1. Sc4Pd2AuGa (R-3m), (10-10) surface, 5.4 Å film: MS1 (remark: doubtful: it includes the strain energy of another functional's geometry) surface energy 1.46 J/m^2
2. orthorhombic InTeS (Cmcm, #63), (001) surface, slab thickness = 14.2 Å: DFT (r2SCAN) (remark: doubtful: it includes the strain energy of another functional's geometry) surface energy 0.20 J/m^2
3. cubic IrTi<sub>3</sub> (Fm-3m, #225), (110) surface, slab thickness = 11.0 Å: rev-vdW-DF2 (remark: doubtful: it includes the strain energy of another functional's geometry) surface energy 2.27 J/m^2
4. Pt3Cu (R-3m), (10-10) surface, 6.3 Å film: DFT (r2SCAN) surface energy 1.93 J/m^2
5. ZrNb2C3 (Immm), (010) surface, 9.0 Å film: HSE12s+SOC (remark: doubtful: it includes the strain energy of another functional's geometry) surface energy 1.56 J/m^2
6. orthorhombic In<sub>2</sub>Sr<sub>3</sub>P<sub>4</sub> (Pnnm, #58), (001) surface, slab thickness = 4.3 Å: hybrid DFT (HSE06) surface energy 0.73 J/m^2
7. Sc2RhGa3 (P63/mmc), (10-10) surface, 13.6 Å film: DFT (r2SCAN) surface energy 1.33 J/m^2
8. NbMo6 (R-3m), (0001) surface, 19.1 Å film: MACE-MPA-0 (machine-learned potential) surface energy 3.40 J/m^2
9. orthorhombic Ga<sub>3</sub>Ru<sub>2</sub>Ca (Cmcm, #63), (110) surface, slab thickness = 18.1 Å: PET-OMAD-S (machine-learned potential) surface energy 1.39 J/m^2
10. tetragonal CdRb<sub>2</sub>F<sub>2</sub>Cl<sub>2</sub> (I4/mmm, #139), (100) surface, slab thickness = 11.4 Å: DFT-PBEsol surface energy 0.27 J/m^2
11. CaAgF3 (R3c), (11-20) surface, 5.9 Å film: DFT-PBEsol surface energy 0.36 J/m^2
12. hexagonal Zn<sub>5</sub>Au (P-62m, #189), (10-10) surface, slab thickness = 4.1 Å: hybrid DFT (HSE06) (remark: doubtful: it includes the strain energy of another functional's geometry) surface energy 0.99 J/m^2
13. monoclinic In<sub>2</sub>Au<sub>3</sub>Pd<sub>2</sub> (C2/m, #12), (100) surface, slab thickness = 8.6 Å: vdW-DF-C09 (remark: doubtful: it includes the strain energy of another functional's geometry) surface energy 1.67 J/m^2
14. orthorhombic BiSrLi (Pnma, #62), (100) surface, slab thickness = 12.1 Å: HSEsol (remark: doubtful: it includes the strain energy of another functional's geometry) surface energy 0.83 J/m^2
15. cubic PbRhZrLi (F-43m, #216), (110) surface, slab thickness = 6.9 Å: r²SCAN+SOC surface energy 1.43 J/m^2
16. hexagonal SnCaLi (P-6m2, #187), (11-20) surface, slab thickness = 4.9 Å: DFT-PBEsol surface energy 0.75 J/m^2